crystal; symmetry; case; theory; remark; result
Ni2SnO4; Fd-3m; -; rigid-ion Morse (force field); not the ground state; "Poisson's ratio (Voigt–Reuss–Hill average) 0.358; longitudinal acoustic velocity (polycrystalline average) 6.046 km s⁻¹; transverse sound velocity vt of the polycrystalline aggregate 2.845 km s⁻¹; θD from elastic constants 424.5 K"
Ti2PdN; R-3m, no. 166; -; TM; -; "electronic density of states near the Fermi level (within about 0.2 eV) 0.582 states/eV per atom; ⟨vF⟩ 3.200 10⁵ m/s"
Ca6Ni3PdRh2; Immm, no. 71; -; r2SCAN+rVV10; -; mean atomic volume 19.6 Å^3/atom
AgLiCdO2; C2/m; -; vdW-DF-C09; doubtful: it includes the strain energy of another functional's geometry; ΔHf -1.04 eV per atom
Cu3Ag; I4/mmm, no. 139; -; r2SCAN; -; "electronic density of states near the Fermi level (within about 0.2 eV) 0.282 states/eV per atom; ⟨vF⟩ 11.51 10⁵ m/s"
CdMn2TiO6; R3, no. 146; lattice parameters set to CdMn2SnO6 values; PBEsol; -; highest spin magnetic moment among all atomic sites 3.962 μB
TiPdZn2; F-43m, no. 216; -; LAK; -; mean atomic volume 15.2 Å^3/atom
In3AlP3Bi; R3m; -; PBEsol; -; bulk modulus 59 GPa
Ba2SiGeSe6; C2, no. 5; -; PBEsol; -; mean atomic volume 28.1 Å^3/atom
Ga4In; C2/m; -; PET-OMat-S (machine-learned potential); -; bulk modulus 44 GPa
CaAg3Ga2; P6/mmm, no. 191; -; PBEsol; -; bulk modulus 78 GPa
Na4H2O2BrCl; Pm, no. 6; -; HSE06; -; theoretical band gap Eg 4.89 eV